Computed values

| Formula | Space group | Case | Theory | Remark | Result |
|---|---|---|---|---|---|
| tetragonal NbRb₂SeCl₅ | I4mm | at p = 4 GPa | r²SCAN | - | mean atomic volume 25.0 Å^3/atom |
| tetragonal VNi₂AgS₄ | P-42m | uniaxial [110] strain of +1.2% | HSE06 | - | mean atomic volume 22.2 Å^3/atom |
| orthorhombic IrRu₅Ti₂ | Amm2 | - | PET-MAD-S 1.6 (machine-learned potential) | - | formation enthalpy -0.34 eV atom⁻¹ |
| B19 MoRh | Pmma | +2.4% uniaxial strain along [010], other dimensions held | r²SCAN | doubtful | strain energy per atom 13.15 meV per atom |
| trigonal Ga₂Ni₉Ge | P-3m1 | - | PBEsol | - | mean atomic volume 11.0 Å^3/atom |
| trigonal HgCd₃S₃Te | P3m1 | - | HSE06 | - | theoretical smallest valence-to-conduction band gap at the same k-point 0.249 eV |
| trigonal TlCsTe | P3m1 | - | SevenNet-0 (machine-learned potential) | doubtful: it relaxed to a cell whose proportions differ from the given one's by over 8% | incompressibility 13 GPa |
| triclinic W₂BiCuO₈ | P1 | biaxial ε∥ = +1%, (001) plane | PBEsol | - | maximum distance from Cu to its first-shell neighbors 1.843 Å; perpendicular strain ε⊥ along the (001) normal -1.204 % |
| Nd2AuZnSi2 | P-6m2 | at 2 GPa | PBEsol+U | - | total magnetic moment per atom 1.14 μB per atom |
| trigonal B₆As₅N | P31m | - | PBEsol | - | conduction-band effective mass 0.33 m0 |
| CoNiAg | I4mm | - | PET-OMat-S (machine-learned potential) | - | mean atomic volume 13.2 Å^3/atom |
| rhombohedral zirconium disulfide | R-3m | - | rev-vdW-DF2 | - | lowest zone-center optical phonon frequency (negative if imaginary) 150.3 cm^-1 |